First-principles data

- Ba2OTe (space group P4/nmm): HSE06 calculated least direct gap 2.61 eV [observed: optical gap = 3.0 eV (approximate value)]
- ZnBe3Se4 (space group P-43m), phosphorus substitutional on selenium (P_Se): the study of a defect (r2SCAN, against HSE06's band edges, with one trapped carrier's self-interaction removed) defect's formation energy in mid-gap, under the growth that favours it 0.23 eV